Simulation summary

| Formula | System | Theory | Remark | Mean Mg ECoN | Average bond length around magnesium [Å] | Average Bader charge on the magnesium atoms [e] | Average change in bond vectors far from the dopants [Å] |
|---|---|---|---|---|---|---|---|
| unsupported w-ZnO(0001) film (P6_3mc, 7 cation layers) | 2×2 slab, 2 OH⁻ on the positive face and 2 H⁺ on the negative face, 1 Mg on the Zn sublattice per 36 Å² cell, in the outermost cation layer next to the OH⁻-covered face | r2SCAN+rVV10 | not checked against measurements | 4.9 | 2.070 | 1.69 | 0.00 |